Calculated properties

Within PBEsol on HSE06 geometries, Na on Ga's site in wurtzite GaN (space group P63mc) (charge 0, spin 1, about Cs symmetry, nucleus: Na with 4 N at 2.18 to 2.25 Å, part of the defect, 2.25 Å from the atom with the most spin) (remark: the isotropic part lacks core polarization) is found to have an isotropic ²³Na hyperfine coupling a of -16.0 MHz and an axial ²³Na hyperfine coupling b (A∥ = a + 2b) of -4.31 MHz.